Calculated properties

| formula | symmetry | system | method | remark | result |
|---|---|---|---|---|---|
| K$_2$Li$_3$GaO$_4$ | P2$_1$/c, No. 14 | (001) plane strained biaxially by -1.6% | GGA-PBE | - | first-shell K bond distance (max.) 3.120 angstrom; ε$_⊥$ (normal to the (001) plane) 1.064 % |
| KInP$_2$S$_7$ | C2, No. 5 | (001) plane strained biaxially by -1.5% | GGA-PBEsol | - | first-shell K bond distance (max.) 3.480 angstrom; ε$_⊥$ (normal to the (001) plane) 1.307 % |
| RbKAu$_6$S$_4$ | Cm, No. 8 | -1.5% [001] uniaxial strain | GGA-PBE | - | first-shell K bond distance (max.) 4.017 angstrom; mean strain normal to the load axis 0.695 % |
| K$_3$TaNb$_2$O$_9$ | Amm2, No. 38 | (100) plane strained biaxially by +3% | r2SCAN meta-GGA | - | first-shell K bond distance (max.) 3.142 angstrom; ε$_⊥$ (normal to the (100) plane) -1.487 % |
| K$_2$Au$_3$ | Immm, No. 71 | (001) plane strained biaxially by +2.4% | r2SCAN meta-GGA | doubtful | first-shell K bond distance (max.) 3.935 angstrom |
| K$_2$Te$_3$ | Pnma, No. 62 | (001) plane strained biaxially by +1.5% | GGA-PBEsol | - | first-shell K bond distance (max.) 3.874 angstrom; ε$_⊥$ (normal to the (001) plane) -1.406 % |
| KBiHf$_2$O$_6$ | Pmm2, No. 25 | at 10 GPa | GGA-PBEsol | - | first-shell K bond distance (max.) 3.482 angstrom; relative volume change -5.742 % |
| K$_4$CuAgP$_2$ | C2/m, No. 12 | (100) plane strained biaxially by +0.5% | GGA-PBEsol | - | first-shell K bond distance (max.) 4.046 angstrom; ε$_⊥$ (normal to the (100) plane) -0.356 % |
| KAuO$_2$ | Cmcm, No. 63 | +1% [001] uniaxial strain | GGA-PBE | - | first-shell K bond distance (max.) 2.923 angstrom; mean strain normal to the load axis -0.279 % |
| K2MgHfO4 | C2/m | -2% uniaxial strain along [001] | GGA-PBEsol | - | first-shell K bond distance (max.) 2.687 angstrom; mean strain normal to the load axis 0.432 % |
| KSn$_3$P$_3$ | Pnma, No. 62 | - | GGA-PBE | - | first-shell K bond distance (max.) 3.450 angstrom |
| KNaNiF4 | Fmm2 | +1% biaxial strain in the (110) plane | r2SCAN meta-GGA | - | first-shell K bond distance (max.) 2.822 angstrom; ε$_⊥$ (normal to the (110) plane) -0.839 % |